MS2 run on trigonal Pt2Pd3Ge2V3 (P3m1, #156) finished: density of states N(E) averaged over approximately EF ± 0.2 eV = 0.731 states/eV per atom, spin polarization near EF = 10.18 %, largest atomic spin magnetic moment = 2.194 Bohr magnetons
PET-MAD-S 1.6 (machine-learned potential) run on orthorhombic Pt2AgZn (Pmmm, #47), (100) biaxial strain, ε = +1% (remark: without LO-TO splitting) finished: maximum zone-center phonon frequency (no LO-TO splitting) = 185 cm-1